{"formula": "3C-silicon carbide", "case": "substitutional Pt impurity at the Si site, 3C polytype, charge -1, spin 3/2, about Td symmetry, nucleus: Pt with 4 C at 2.07 Å, part of the defect and with the most spin", "xc": "HSE06", "remark": "transition-metal guests' couplings missed their lab check; much of the isotropic part may be the PAW potential's error; the orbital term is left out, and may be large", "¹⁹⁵Pt principal hyperfine coupling constant (smallest in magnitude) [MHz]": -496, "platinum-195 hyperfine interaction principal value of second-largest magnitude [MHz]": -496, "largest-magnitude principal value of the ¹⁹⁵Pt hyperfine tensor [MHz]": -496, "core-polarization contribution to the isotropic ¹⁹⁵Pt hyperfine coupling [MHz]": -376}